py-sc-fermi, on r2SCAN's energies with HSE06's band edges run on BaLu2O4 (Pnma, orthorhombic), put: donor, on: anion, density: saturated, kelvin: 300, level: hse06-edges finished: log10 of the free electrons per cm³ at 300 K = 16.8, log10 of the dissolved donor atoms per cm³ = 18.1, Fermi level at 300 K, below the conduction-band bottom = 0.14 eV
py-sc-fermi, on r2SCAN+rVV10's energies with HSE06's band edges run on Nb2Pt3S8 (Pbam, orthorhombic), put: donor, on: anion, density: saturated, kelvin: 300, level: hse06-edges finished: log10 of the free electrons per cm³ at 300 K = 17.8, log10 of the dissolved donor atoms per cm³ = 18.3, Fermi level at 300 K, below the conduction-band bottom = 0.09 eV
py-sc-fermi, on r2SCAN's energies with HSE06's band edges run on ordered Mg0.25Zn0.75S (P-43m, cubic) finished: log10 of the free electrons per cm³ at 300 K = 5.0, Fermi level at 300 K, below the conduction-band bottom = 0.80 eV, log10 of the dissolved donor atoms per cm³ = 17.8